Calculated properties

formula  symmetry  case  method  remark  result
F adsorbed on Mo(100)  -  F at its most stable site, 1.3 atoms/nm²  r²SCAN+rVV10 on rescaled rev-vdW-DF2 geometries  the same calculation in rev-vdW-DF2 missed its lab check on pure metals  adsorption energy (F taken from gaseous HF minus ½ H2, negative if exothermic) -1.86 eV
nitrogen-doped polar orthorhombic HfO2 (space group Pca2_1), N on 3.12% of anion sites, compensating V_O on 1.56% of O sites  -  (001) thin film biaxially strained by -2%, Hf32O61N2 simulation cell, single-domain state, x_1 along the long axis, x_3 along P measured from fluorite  GGA-PBEsol  not checked against measurements  elastic constant C44 88 GPa; elastic constant C55 98 GPa; elastic constant C66 139 GPa
orthorhombic (Pca2_1) Hf0.5Zr0.5O2(001) ferroelectric capacitor with Ti-terminated TiN(111) electrodes at zero bias  -  ordered-alloy film 8 cation planes thick, rock-salt TiN strained to match it, abrupt single-domain model, polarization from the cubic fluorite reference, top interface with Pt taking the metal sites of the electrode's first plane, P pointing toward the top interface  RPBE on r²SCAN+rVV10 geometries  the same calculation in HSE06 missed its lab check; an electrode reconstructed  electron barrier (interface that the polarization points away from) 0.99 eV; electron barrier (interface that the polarization points toward) 2.57 eV; hole barrier (interface that the polarization points away from) 3.21 eV; hole barrier (interface that the polarization points toward) 1.63 eV
vapor-phase SiCl2 insertion into a bond of B(CH3)3 producing CH3B(CH3)SiCl2CH3  -  -  PBE0-D3(BJ) on a saddle from the learned potential OrbMol-v2  not checked against measurements; DFT didn't confirm this saddle  transition-state electronic energy relative to the separated reactants (singlet path) -32.2 kJ/mol
monoclinic HfO2  P2_1/c  complex of interstitial Li and Sr replacing Hf (Li(i)–Sr(Hf)), charge 0, spin 1/2, about C1 symmetry, nucleus: Hf with 7 O at 2.02 to 2.70 Å and 1 Li at 2.57 Å, 2.7 Å from the atom with the most spin  PBEsol on HSE06 geometries  this charge is never the stable one  net spin on the atom (in its Voronoi cell) -0.009 electrons
uncovered GaAs (110) crystal face  -  etch step *GaF + HF(g) → *GaF-F + H (on 1 As) (HF splitting its H-F bond; once the site has reacted with 1 HF), 1.35 nm² slab model  HSE06-D3(BJ)//r²SCAN+rVV10  not checked against measurements; a higher saddle may lie on the way; other bonds change too; the product isn't quite the equation's; the saddle covers only a later part of the step; the saddle covers only part of the step  reverse barrier 0.59 eV
indium gallium oxide (amorphous, 1 In per 2 Ga)  -  Ga atom (bonded to 4 O at 1.84 to 1.88 Å) (the lower in coupling of 2 such), pristine, quenched model 8  HSE06 on r²SCAN geometries  such values missed their lab check; a learned potential made the glass  quadrupole coupling C_Q of ⁷¹Ga -8.6 MHz
In-Ga-Zn oxide (amorphous, 1:4:1 metal atomic ratio)  -  Ga atom (bonded to 5 O; to 6 O without the defect; 2.38 Å from the defect) at an O vacancy (charge +2; the missing O was bonded to 3 Ga; nearest metals Ga at 2.4 Å, Ga at 2.8 Å, Ga at 2.9 Å, Ga at 3.2 Å and Ga at 3.3 Å)  LAK on r²SCAN geometries  such values missed their lab check; a learned potential made the glass; includes a lasting rearrangement of the glass; the sign means little, as η is near 1  quadrupole coupling C_Q of ⁷¹Ga 21.0 MHz